Calculated properties

Formula	Symmetry	System	Method	Remark	Result
Ru2Al3	I4/mmm	Nb diffusion by exchange with a vacancy, on Al's site, paired with a vacancy of Al	RPBE on r2SCAN geometries	the same calculation in r2SCAN missed its lab check; a lower, disordered structure isn't counted; an upper bound	activation energy for diffusion with a frozen-in vacancy concentration 1.02 eV
S vacancy with added H near the interface of amorphous Al2O3 on monolayer MoS2	-	1.5 Å into the monolayer MoS2 from interface 1	HISS	one site in one model; shallow levels aren't counted; the passivant doesn't stay bonded at the defect; its depth differs with its charge	energetically favored charge state with EF at the top of the valence band of monolayer MoS2 1 e; stable charge state with the Fermi level at the conduction band minimum of monolayer MoS2 -1 e